First-principles data

Task: estimate the MS-PBEl result for F6 Rb2 Zn1 (Fm-3m) (remark: doubtful: a missing or small moment may come from starting with too little spin, or none).
Answer: DOS within ~0.2 eV of E_F 1.137 states/eV per atom

Task: estimate the r²SCAN result for ordered Ta0.5Nb0.5Ga (Pm).
Answer: DOS within ~0.4 eV of E_F 0.264 states/eV per atom, highest Γ-point phonon frequency of the simulation cell 307.5 1/cm and formation energy referenced to the Cmcm phases of NbGa and TaGa -1.896 meV/atom

Task: estimate the rSCAN result for MgZrRuRh (P4mm).
Answer: ΔE_f -0.62 eV atom⁻¹

Q: What does r²SCAN give for Ge1 Mn1 Sc1 (P-62m)?
A: The DOS within ~0.4 eV of E_F is 0.641 states/eV per atom, the spin polarization around the Fermi energy is -33.77 % and the max. atomic spin moment m_s is 3.787 μ_B.

Q: What does HSE give for Ag1 F6 Ga1 Sn1 (P312) (at 15 GPa)?
A: The calculated E_g (direct) is 3.574 eV.

Q: What does M06-SX give for ordered Sc0.5Al0.5N (P4mm)?
A: The calculated E_g (direct) is 1.671 eV.

Q: What does PET-OMAD-S (machine-learned potential) give for Hf1 In4 V2 (I4/mmm) (remark: doubtful: the cell is unstable against strain in DFT)?
A: The G_Hill is 47.82 GPa, the VRH Young's modulus is 126.0 GPa, the c11 is 161.9 GPa, the c12 is 129.4 GPa, the c13 is 61.40 GPa and the c33 is 209.9 GPa.

Q: What does HSE give for Br2 Fr2 K2 O1 (I4/mmm)?
A: The ΔE_f is -1.53 eV atom⁻¹.